Computed values

When HLuOSe in P2$_{1}$/m is calculated with HSE06, the volume is 16.1 Å³/atom.